First-principles data

## pristine bixbyite Y2O3(111) surface, reaction YCl3* + N2H4(g) → YCl3(N2H4)* at a top Y atom (originally bonded to 5 O), 1.94 nm² surface cell
HSE06-D3(BJ)//r²SCAN+rVV10 results
remark: not checked against measurements; a state may be metastable
ΔE_rxn for the ligand-uptake step: -0.59 eV

## gaseous GeBr2, name: dibromogermylene
G0W0@ωB97X-D3(BJ)//ωB97X-D3(BJ) results
binding energy of occupied level 1 counted down from the HOMO, degenerate levels counted once: 9.9 eV
binding energy of occupied level 2 counted down from the HOMO, degenerate levels counted once: 10.4 eV
binding energy of occupied level 3 counted down from the HOMO, degenerate levels counted once: 10.8 eV
binding energy of occupied level 4 counted down from the HOMO, degenerate levels counted once: 11.6 eV
binding energy of occupied level 5 counted down from the HOMO, degenerate levels counted once: 11.9 eV
binding energy of occupied level 6 counted down from the HOMO, degenerate levels counted once: 12.6 eV

## intermediate of the gas-phase oxidative addition Rh(MeCp) + PH3 → RhH(MeCp)(PH2), triplet PES, product bonds already made and reactant bonds still in place
ωB97X-D3(BJ) results
P–H distance (bond broken in the reaction): 1.64 Å
P-H Mayer bond order (bond broken by the reaction): 0.58
separation of the rhodium and phosphorus atoms between which the reaction forms a bond: 2.26 Å
Rh-P MBO (bond formed on reaction): 0.80
separation of the rhodium and hydrogen atoms between which the reaction forms a bond: 1.69 Å
Rh-H MBO (bond formed on reaction): 0.41

## Al(N(CH3)2)3 adsorbed on Al/Sc-terminated Al3Sc(111) precovered with 6.9 Cl per nm², surface cell area 2.03 nm²
optB88-vdW//rev-vdW-DF2 results
remark: the same calculation in rev-vdW-DF2 missed its lab check on clean surfaces; the layer rearranges into a higher form than its reference, and a lower one may exist
adsorbate binding energy (negative = attractive): -1.36 eV
change in adsorption energy relative to the clean surface (positive = weaker binding): 0.78 eV

## an extra La atom in amorphous SiO2 of ordinary density, built by bond switching, charge +1, Fermi level at mid-gap, mean over cells' lowest sites
HSE06 on r²SCAN geometries results
remark: not checked against measurements; the glass is a bond-switching model
solution energy relative to a free La atom: -5.46 eV

## transition state for conversion of RuCl4 and HCOOH into Ru(HCOO)Cl3 and HCl by homogeneous vapor-phase protonolysis, on the triplet surface
ωB97X-D3(BJ) results
absolute frequency of the imaginary mode: 185 cm^-1
sum of Hirshfeld charges on the atoms of the first reactant: 0.10 e
integrated spin density on the atoms of reactant 1: 1.90

## the aqueous cleavage of the Si-O bond of Si(OH)3-OGe(OH)3 (a cluster model of SiGe's oxide) by H2F3⁻, 3 further explicit waters, etchant at 1 mol/L, associative path
LC-ωPBE-D3(BJ)/SMD//B3LYP-D4 results
remark: this method missed its lab check
maximum Gibbs energy rise from the reactants or any minimum to a later transition state at 25 °C: 46.1 kJ/mol
log10 of the pseudo-first-order Eyring rate constant per bond in s⁻¹ at 25 °C and 1 mol/L etchant: 4.7

## zinc-blende GaAs (F-43m), vacancy-Be pair (V_As–Be_Ga), charge -1, spin 1/2, about Cs symmetry, nucleus: As with 4 Ga at 2.44 to 2.52 Å, 5.95 Å from the atom with the most spin, mean of 2 alike
HSE06 hybrid DFT results
remark: this charge is never the stable one; the isotropic part lacks core polarization; in a test radical the isotropic part was over 25% off the all-electron value
⁷⁵As hyperfine principal component A1 (ordered by increasing magnitude): 109 MHz
⁷⁵As principal hyperfine coupling constant of intermediate magnitude: 111 MHz
⁷⁵As A-tensor principal value A3 (ordered by increasing magnitude): 133 MHz

## sapphire (Al2O3), Zn-Mg pair (Zn_Al–Mg_Al), charge 0, spin 1, about C1 symmetry, nucleus: Mg with 6 O at 1.93 to 2.07 Å, part of the defect, 1.99 Å from the atom with the most spin
PBEsol on HSE06 geometries results
remark: the isotropic part lacks core polarization
A_iso(²⁵Mg): 1.28 MHz
anisotropic ²⁵Mg hyperfine coupling constant b (A∥ = a + 2b): 0.10 MHz

## a-InGaZnO (In:Ga:Zn = 2:1:2), In atom (bonded to 4 O; 3.61 Å from the defect) at an O vacancy with one H 2.1 Å away (charge -1; as H on metal; the missing O was bonded to 3 In and 1 Zn; the metals nearest to the vacant site are Zn at 1.7 Å, In at 1.7 Å, In at 2.1 Å, In at 2.6 Å and Zn at 3.6 Å)
LAK on r²SCAN geometries results
remark: such values missed their lab check, which had only other elements; a learned potential made the glass; it may ionize in a larger cell; metals trap two of the electrons, and in HSE06 such forms are almost never as stable as charge +1
¹¹⁵In quadrupolar coupling constant C_Q: -276 MHz

## the gas-phase protolysis Ru(C2H5)Cp(CO)2 + HBr → Ru(C2H5)Br(CO)2 + CpH
transition-state theory with Eckart tunneling on PW6B95-D3(BJ)//ωB97X-D3(BJ) results
remark: the same calculation in ωB97M-V missed its lab check on rates
base-10 logarithm of the limiting high-pressure rate constant k∞ in cm³ molecule⁻¹ s⁻¹ at 100 °C: -30.1
base-10 logarithm of the limiting high-pressure rate constant k∞ in cm³ molecule⁻¹ s⁻¹ at 200 °C: -26.7
base-10 logarithm of the limiting high-pressure rate constant k∞ in cm³ molecule⁻¹ s⁻¹ at 300 °C: -24.4
base-10 logarithm of the limiting high-pressure rate constant k∞ in cm³ molecule⁻¹ s⁻¹ at 400 °C: -22.8

## pristine AlN(10-10), C atom (bonded to 3 H and C; one of 2 alike) of intact adsorbed Ru(EtCp)2, adsorbed at a surface density of 0.59 × 10¹⁴ per cm²
PBEsol ΔSCF on r²SCAN+rVV10 geometries results
remark: not checked against measurements; partly dissociated, with a bond stretched by over 18%
core-level C 1s binding-energy shift (relative to C bonded to 3 H and C in gaseous Ru(EtCp)2): 0.03 eV

## Si-I, Te-Te pair (Te_Si–Te_Si), total magnetization (μB): 1 for q = +1, 0 for q = 0
DD-r²SCAN results
remark: depends on the cell's size; such values missed their lab check
full width at half maximum of the emission band at 0 K for electron capture at charge +1: 0.03 eV
spectral width of the emission at T = 0 K (h⁺ capture, initial q = 0): 0.03 eV

## Pt diffusion along the (11-21)[1-100] symmetric tilt grain boundary in hcp Ru
RPBE results
remark: the same calculation in r2SCAN missed its lab check
activation energy for diffusion along [1-100] (including any defect formation energy): 3.05 eV
activation energy for diffusion along [11-2-6] (including any defect formation energy): 3.05 eV
minimum activation energy over directions, referenced to bulk diffusion: -1.63 eV
difference between grain-boundary and bulk activation energies plus segregation energy (lowest-barrier direction): -1.76 eV

## baddeleyite (ZrO2), Cr at the Zr position (Cr_Zr), charge +1, spin 1/2, about C1 symmetry, nucleus: O with 1 Cr at 2.04 Å and 3 Zr at 2.19 to 2.34 Å, 2.04 Å from the atom with the most spin
r²SCAN on HSE06 geometries results
¹⁷O CQ: -2.83 MHz
Voronoi spin population of the atom: 0.003 electrons

## interstitial O near SiO2 on Si-strained Si0.5Ge0.5(001), 0.8 Å into the Si0.5Ge0.5 from interface 2, bonded to 2 Si at charge 0, bonded to 2 Si at charge -2, Fermi level at the VBM of Si0.5Ge0.5, against O2 molecules
HISS results
remark: one site in one model; its rebonding leaves an atom further out short of a bond; its depth differs with its charge; not checked against measurements
defect formation energy E_f for q = -1: -1.34 eV
defect formation energy E_f for q = -2: -0.27 eV

## a-InGaZnO (In:Ga:Zn = 10:1:1), In atom (with a share of the trapped electrons; neighbours O at 2.09, 2.13, 2.20 and 2.20 Å; nearest metal In at 2.88 Å; 2.76 Å from the defect) at interstitial H (charge -1; as a hydroxyl; nearest metals In at 2.7 Å, In at 2.8 Å, In at 2.8 Å, In at 3.0 Å and In at 3.0 Å)
HSE06 ΔSCF on r²SCAN geometries results
remark: not checked against measurements; a learned potential made the glass; metals trap two of the electrons, and in HSE06 such forms are almost never as stable as charge +1; includes a lasting rearrangement of the glass; without the cell's charged background, about 0.2 eV higher per unit of positive charge
In 3d binding energy relative to the average for indium in the defect-free film: -0.06 eV

## a-InGaZnO (In:Ga:Zn = 3:1:1), O atom (bonded to 3 In and 1 Ga at 2.03 to 2.26 Å), sample 6, generated by quenching, no defect introduced
HSE06 on r²SCAN geometries results
remark: such values missed their lab check; a learned potential made the glass
¹⁷O quadrupolar coupling constant C_Q: -1.37 MHz

## wurtzite GaN (P63mc), B on Ga's site next to interstitial N, charge +2, Cs symmetry, local vibrational mode: the 2nd highest of 11
PBEsol at r²SCAN's lattice results
harmonic wavenumber: 1116 cm^-1

## α-cristobalite SiO2(101) with 4.9 single silanols per nm², band of the Zr-O stretch of OH bonded to Zr (mixed with the motion of the slab's own bonds; one mode per cell) at the reacting site after the step Zr-O-H* + HfCl4 → Zr-O-HfCl3* + HCl (earlier: ZrCl4 binds at O-H and loses Cl as HCl, then H2O replaces the grafted group's Cl with OH, releasing HCl (three times)), 1.6 nm² cell
rev-vdW-DF2 results
remark: the product may have lower forms
⟨d⟩ of the stretching bonds: 1.982 Å

## initially bare hexagonal La2O3(0001), after adsorbing 1.7 HF per nm², 1.20 nm² cell
rev-vdW-DF2//r²SCAN+rVV10 results
remark: a rebuilt layer, which a real surface needn't reach
vacuum potential energy step change from the unmodified surface, relative to the deep-slab potential: -0.09 eV

## gas-phase dissociative ionization e⁻ + SiMe3(SMe) → SiMe3 + SMe⁺ (rearranged) + 2 e⁻
ωB97M-V//ωB97X-D3(BJ) results
remark: not checked against measurements
0 K thermochemical threshold energy: 11.78 eV

## TaF4(NiPr2)⁻(g) → TaF4(g) + NiPr2⁻(g)
ωB97M-V//ωB97X-D3(BJ) results
remark: not checked against measurements
ΔE_diss(0 K): 3.85 eV

## unsupported orthorhombic TiO2(001) film (α-PbO2 type, Pbcn, 2 cation layers), hkl relative to a 4.5 Å × 5.5 Å × 4.9 Å cell, unpassivated
one-shot HSE06 on r²SCAN+rVV10 orbitals and geometries results
remark: not checked against measurements; the film left that phase as it relaxed, and what it became depends on the search; these methods wrongly put other TiO2 phases below rutile
relative energy E_rel (bulk P42/mnm rutile = 0): 597.8 meV per cation